Compound & Case & Method & Remark & Result \\
\hline
single F atom on freestanding pristine 1L h-BN & - & transition-state theory on HSE06-D3(BJ) on r2SCAN+rVV10 geometries & not checked against measurements; bonds of the sheet break open; the atom probably desorbs more easily than it passes; rough, by a factor of ten or more; no tunnelling & base-10 logarithm of the through-sheet barrier-crossing rate in s⁻¹ (from the landing position, 25 °C) -75.8; base-10 logarithm of the through-sheet barrier-crossing rate in s⁻¹ (from the landing position, 400 °C) -26.6 \\
am-Ga2O3 & O atom (bonded to 3 Ga at 1.80 to 2.03 Å), melt-quench model no. 1, without defects & HSE06 on r2SCAN geometries & such values missed their lab check; a learned potential made the glass; the sign means little, as η is near 1 & C_Q (e²qQ/h) of ¹⁷O -3.19 MHz \\